{"formula": "TiMg6O8", "sg": "#5", "xc": "HSE06", "computed E_gap [eV]": 4.86}